PdCa₂H₄ (Pnma) was studied in r2SCAN, where its bulk modulus equals 58 GPa. Ir7Pt9BeSi7 (R3m) was studied in r2SCAN, where its shear modulus equals 87 GPa and its Young's modulus equals 233 GPa. Within r2SCAN+U+rVV10, CoKO₂ (P4/nmm) is found to have an energy of formation of -1.4 eV/atom. Ni2(PO4)F (P21/c) was studied in r2SCAN+U, where its volume equals 11 Å³/atom. Within HSE06, SiSF8 (R3) is found to have a calculated least direct gap of 7.63 eV. Within r2SCAN, Pt5Si3 (Fmmm) is found to have a density of 13.98 g/cm³, an energy above competing phases of 79 meV/atom, a cohesive energy of 5.97 eV/atom and a states at Fermi level of 0.24 per eV per atom. Within r2SCAN+rVV10, (SF3)(BF4) (P213) (no spin) is found to have an energy of formation of -2.4 eV/atom. Measurements on (SF3)(BF4) (phase not stated) find a formation enthalpy of -2025 kJ/mol (298 K). NbBeTe (Cmcm) was studied in r2SCAN+rVV10, where its calculated band gap equals 0.0 eV. Within HSE06, α-GaLiGeO₄ is found to have a net moment of 0.0 μB/atom. beta-WB (Cmcm) was studied in r2SCAN, where its energy of formation equals -0.4 eV/atom. Measurements on WB (tetragonal, I41/amd) find a formation enthalpy of -71.1 kJ/mol (298 K). The (11-20) surface of InGaTeSe (R3m) was studied in r2SCAN, where its surface energy equals 0.6 J/m2. CaSc3O4 (R-3m) was studied in r2SCAN, where its energy of formation equals -3.1 eV/atom.